LiCuIn2Te4 in I-4, ion: Li, by: interstitial, directions: 1 by a search for hops corrected in HSE06 (with a learned potential, which alone relaxed some or all structures) -> HSE06 migration barrier of interstitial Li along the lowest-energy path 0.34 eV